Simulation summary

rutile TiO₂, Fe substitutional on Ti, +1 charge state, S = 3/2, near-C2v symmetry; PBEsol on HSE06 geometries (remark: this charge is never the stable one; the ground state is unsure); total iron spin population 2.23 electrons; total oxygen spin population 0.74 electrons; total titanium spin population 0.03 electrons
amorphous SiO2 with 4.1 Si-CH3 per nm², etch step (*O)3Si(CH3) + HF(g) + NH3(g) → (*O)3SiF + CH4(g) + NH3(g) (HF replacing CH3, with NH3 as the proton's relay), at the Si that starts bonded to O at 1.61, O at 1.64, O at 1.66 and C at 1.84 Å, whose 1.84 Å bond breaks, 1.45 nm² cell; HSE06-D3(BJ)//r²SCAN+rVV10 (remark: may include the release of crowding strain; one patch of a glass that a learned potential made; one site of one small amorphous model); calculated thin-slab band gap including surface states after the reaction step and removal of any gaseous product 6.85 eV; vacuum-referenced energy of the slab's highest occupied state after reaction and desorption of any volatile product -8.07 eV; E_LUMO − E_vac of the slab (after the step, any gaseous product desorbed) -1.22 eV
cubic ordered In₀.₇₅Al₀.₂₅As (P-43m, No. 215), Hf substitutional on In, chemically ordered alloy; DFT-HSE06 (remark: this method missed its lab check); highest thermodynamically stable charge state 1 e; lowest value of q among the stable charge states 0.00 e
interfacial Cl in the Mo(110)/Si₃N₄(0001) coincidence interface (beta polymorph of Si₃N₄), one solute atom per 1.05 nm², with Si₃N₄ strained 3.6% and 1.5% to fit a 15:2 surface-cell match at 19.5° rotation; DFT-PBEsol (remark: not checked against measurements; an idealized interface, with no sites tried inside the Si3N4); solute binding energy at the most stable site relative to a substitutional site in bulk Mo, negative if bound -2.95 eV